compound & system & functional & remark & ground-state Si partial charge from intrinsic atomic orbitals [e] \\
\hline
SiO₂ film on the Si(001) substrate & Si atom (bonded to 1 S at 2.08 Å and 3 Si at 2.33 to 2.40 Å; bonded to the added S; 0.8 Å into the Si from the interface) at a Si dangling bond (backed by three Si, a model of the Pb1 centre) with added S (charge 0; spin moment 1 μB; 0.3 Å into the Si from the interface) in a stack & hybrid DFT (HSE06) & one small model of the interface & 0.13 \\
layer of SiO₂ on top of Si₃N₄ & Si atom (bonded to 4 N at 1.73 to 1.80 Å; 1.7 Å from the defect's centre; 3.8 Å into the amorphous Si3N4 from the interface) at an N dangling bond (backed by two Si) (charge +1; spin moment 2 μB; 4.5 Å into the amorphous Si3N4 from the interface) in a stack & hybrid DFT (HSE06) & one small model of the interface; its carriers may lie in a trap of the stack's own; this charge may be bound only by the small cell & 1.48 \\
Si₄O₅N₂ film on the Si(001) substrate & Si atom (bonded to 1 H at 1.50 Å, 1 O at 1.64 Å and 2 Si at 2.36 to 2.39 Å; 3.1 Å from the defect's centre; 1.0 Å into the Si from the interface) at a regular Si-Si bond with added 2 H (charge 0; 1.0 Å into the Si from the interface) in a stack & hybrid DFT (HSE06) & one small model of the interface; a bond of the stack has broken & 0.68 \\